* MgHg3S4 in P-43m: r2SCAN+rVV10 enthalpy of formation -0.56 eV atom⁻¹
* Ba16MnSc7Mo8O48 in Fm-3m: r2SCAN+U maximum magnetic moment on an individual atom 4.23 μ_B, magnetic polarization J 0.13 T
* Sc3IrO6 in R-3: DFT (r2SCAN) density ρ 5.99 g/cc, energy relative to competing phases 74 meV per atom, cohesive energy (E_coh) 6.66 eV atom⁻¹
* Ag5Cd3 in C2/m, (111) surface: r2SCAN+rVV10 work function Φ 4.33 eV
* Sr16SnSi7O32 in P1: r2SCAN0 calculated band gap 6.76 eV
* YIr3 in R-3m, (0001) surface: DFT (r2SCAN) r2SCAN molecular adsorption energy of H2 -0.28 eV
* Cs2SiCl6 in Fm-3m: hybrid DFT (HSE06) calculated minimum vertical gap between the valence and conduction bands 4.61 eV, calculated electronic band gap Eg with SOC included 4.59 eV
* Pd7Au5 in C2/m, slab: large: DFT (r2SCAN) H adsorption energy (r2SCAN) -0.72 eV, E_ads of OOH (r2SCAN) 3.648 eV, r2SCAN adsorption energy of H relative to that of OOH -4.37 eV